Simulation summary

r²SCAN-D4//ωB97X-D3(BJ) gives the product complex of the gas-phase protolysis Mo(N(CH3)2)4 + HCl → Mo(N(CH3)2)3Cl + HN(CH3)2 (calculated as a singlet) (remark: not checked against measurements) a ΔH(298 K) relative to separated reactants of -108.3 kJ mol⁻¹. ωB97M-V//ωB97X-D3(BJ) gives the reactant complex of the gas-phase protolysis AlF3 + CH3CH(CH3)OH → Al(CH3CH(CH3)O)F2 + HF (singlet) (remark: not checked against measurements) a ΔH(298 K) relative to separated reactants of -153.4 kJ mol⁻¹. ωB97M-V//ωB97X-D3(BJ) gives the encounter complex in the gas-phase protolytic reaction of SnCl₂ with HCOOH yielding Sn(HCOO)Cl and HCl (calculated as a singlet) (remark: not checked against measurements) a ΔH(298 K) relative to separated reactants of -82.1 kJ mol⁻¹. r²SCAN-D4//ωB97X-D3(BJ) gives the reactant complex of the gas-phase reaction Ru(C2H5)Cp(CO)2 + HOSiH2OSiH2OH → Ru(OSiH2OSiH2OH)Cp(CO)2 + C2H6 (singlet; second reactant: a molecular model of a pair of neighbouring silanols; surface modeled: silica) (remark: not checked against measurements) a ΔH(298 K) relative to separated reactants of -27.2 kJ mol⁻¹. ωB97M-V//ωB97X-D3(BJ) predicts that an intermediate of the gas-phase reaction Ru(cyclo[CHCHCHCHN])(EtCp) + Si(NH2)4 → Ru(EtCp)(NH2) + Si(NH2)3(cyclo[NCHCHCHCH]) (singlet, whose only reacting bonds are the old Si-N and the new Ru-N; second reactant: a molecular model of an amino group; surface modeled: silicon nitride) (remark: not checked against measurements) has a ΔH(298 K) relative to separated reactants of 73.2 kJ mol⁻¹. r²SCAN-D4//ωB97X-D3(BJ) gives the reactant complex of the gas-phase reaction Mo(cyclo[CH2CHCHCHCHCHCH])(CO)2 + SiH3NHSiH3 → MoH(cyclo[CH2CHCHCHCHCHCH])(N(SiH3)2)(CO)2 (singlet; second reactant: a molecular model of an imide bridge; surface modeled: silicon nitride) (remark: not checked against measurements) a ΔH(298 K) relative to separated reactants of -106.4 kJ mol⁻¹. PW6B95-D3(BJ)//ωB97X-D3(BJ) gives an intermediate formed when MoO₂Cl₂ undergoes gas-phase ligand exchange with AlI₃ to yield MoO₂ClI and AlClI₂ (singlet state, old and new bonds both present) (remark: not checked against measurements) a ΔH(298 K) relative to separated reactants of -54.3 kJ mol⁻¹. PBE0-D3(BJ)//ωB97X-D3(BJ) gives an intermediate of the gas-phase ligand exchange Ti(N(CH3)2)4 + BH3 → TiH(N(CH3)2)3 + BH2N(CH3)2 (singlet, with both the old and the new bonds) (remark: not checked against measurements) a ΔH(298 K) relative to separated reactants of -191.1 kJ mol⁻¹. PW6B95-D3(BJ)//ωB97X-D3(BJ) gives an intermediate of the gas-phase ligand exchange AlCl3 + Al(N(CH3)2)3 → Al(N(CH3)2)Cl2 + Al(N(CH3)2)2Cl (singlet state, old and new bonds both present) (remark: not checked against measurements) a ΔH(298 K) relative to separated reactants of -208.0 kJ mol⁻¹. PW6B95-D3(BJ)//ωB97X-D3(BJ) gives the post-reactive complex for WO₂Cl₂ + Al(CH₃)₃ → WO₂(CH₃)Cl + Al(CH₃)₂Cl (ligand exchange, gas phase) (calculated as a singlet) (remark: not checked against measurements) a ΔH(298 K) relative to separated reactants of -163.5 kJ mol⁻¹. PBE0-D3(BJ)//ωB97X-D3(BJ) predicts that the reactant complex of the gas-phase reaction MoO2Br2 + Si(OCH3)(OSiH3)3 → MoO2(OSi(OSiH3)3)Br + CH3Br (singlet; second reactant: a molecular model of a methoxy group; surface modeled: silica) (remark: not checked against measurements) has a ΔH(298 K) relative to separated reactants of -44.3 kJ mol⁻¹. r²SCAN-D4//ωB97X-D3(BJ) predicts that the product complex of the gas-phase abstraction WH2Cp2 + OH → WHCp2 + H2O (spin multiplicity 2) (remark: not checked against measurements; strong spin-orbit coupling is left out) has a ΔH(298 K) relative to separated reactants of -202.1 kJ mol⁻¹. r²SCAN-D4//ωB97X-D3(BJ) gives an intermediate of the gas-phase oxidative addition Ru(dmbd)(CO)2 + H2 → RuH2(dmbd)(CO)2 (singlet, with both the old and the new bonds; dmbd: 2,3-dimethylbutadiene) (remark: not checked against measurements) a ΔH(298 K) relative to separated reactants of -70.3 kJ mol⁻¹. ωB97M-V//ωB97X-D3(BJ) gives the pre-reactive complex in the gas-phase reaction of MoOCl₄ with HOSiH₂OSiH₂OH to give MoO(OSiH₂OSiH₂OH)Cl₃ and HCl (singlet; path: proton relay through the neighboring OH; second reactant: a molecular model of a pair of neighbouring silanols; surface modeled: silica) (remark: not checked against measurements) a ΔH(298 K) relative to separated reactants of -69.2 kJ mol⁻¹. PBE0-D3(BJ)//ωB97X-D3(BJ) (ωB97X-V for some structures) gives the product complex of the gas-phase oxygen transfer Ru(PhEt) + N2O → RuO(PhEt) + N2 (triplet; PhEt: ethylbenzene) (remark: not checked against measurements) a ΔH(298 K) relative to separated reactants of -284.0 kJ mol⁻¹. PBE0-D3(BJ)//ωB97X-D3(BJ) gives the exit-channel complex of the gas-phase Rh(CH₂CHCH₂)(CO)₂ + SiH₄ → Rh(SiH₃)(CO)₂ + CH₃CHCH₂ silylation (calculated as a singlet) (remark: not checked against measurements) a ΔH(298 K) relative to separated reactants of -50.2 kJ mol⁻¹. PW6B95-D3(BJ)//ωB97X-D3(BJ) gives the association complex formed by SiHCl₃ and Al(C₂H₅)₃ in the gas phase before they exchange ligands to yield SiCl₃CH₂CH₃ and AlH(C₂H₅)₂ (calculated as a singlet) (remark: not checked against measurements) a ΔH(298 K) relative to separated reactants of -27.4 kJ mol⁻¹. r²SCAN-D4//ωB97X-D3(BJ) gives the pre-reactive complex in the gas-phase reaction of HfCl₄ with Si(CH₃)(OSiH₃)₃ to give Hf(CH₃)Cl₃ and SiCl(OSiH₃)₃ (singlet; second reactant: a molecular model of a methyl; surface modeled: a low-k organosilicate) (remark: not checked against measurements) a ΔH(298 K) relative to separated reactants of -42.6 kJ mol⁻¹. PW6B95-D3(BJ)//ωB97X-D3(BJ) gives the reactant complex of the gas-phase insertion TaBr5 + SiCl2 → Ta(SiBrCl2)Br4 (singlet) (remark: not checked against measurements) a ΔH(298 K) relative to separated reactants of -74.5 kJ mol⁻¹. PBE0-D3(BJ)//ωB97X-D3(BJ) predicts that the reactant complex of the gas-phase abstraction Zn(CH3)2 + H → Zn(CH2)(CH3) + H2 (doublet) (remark: not checked against measurements) has a ΔH(298 K) relative to separated reactants of -30.7 kJ mol⁻¹. PW6B95-D3(BJ)//ωB97X-D3(BJ) gives the reactant-side complex (gas-phase ligand exchange, IrF₆ + SiH₃N(CH₃)₂ → Ir(N(CH₃)₂)F₅ + SiH₃F) (2S + 1 = 4) (remark: not checked against measurements; strong spin-orbit coupling is left out) a ΔH(298 K) relative to separated reactants of -138.0 kJ mol⁻¹. PBE0-D3(BJ)//ωB97X-D3(BJ) gives the reactant-side complex along the gas-phase abstraction path from MoO₂Cl₂ + CH₃ to MoO₂Cl + CH₃Cl (spin multiplicity 2) (remark: not checked against measurements) a ΔH(298 K) relative to separated reactants of -8.7 kJ mol⁻¹. ωB97M-V//ωB97X-D3(BJ) gives the reactant complex of the gas-phase ligand exchange Pt(CH3)2(cod) + AlCl3 → Pt(CH3)(cod)Cl + Al(CH3)Cl2 (singlet; cod: 1,5-cyclooctadiene) (remark: not checked against measurements) a ΔH(298 K) relative to separated reactants of -104.5 kJ mol⁻¹. PW6B95-D3(BJ)//ωB97X-D3(BJ) predicts that the reactant complex of the gas-phase protolysis Ir(MeCp)(cod) + HI → Ir(cod)I + MeCpH (singlet; MeCpH: 1-methylcyclopentadiene, cod: 1,5-cyclooctadiene) (remark: not checked against measurements) has a ΔH(298 K) relative to separated reactants of -29.8 kJ mol⁻¹.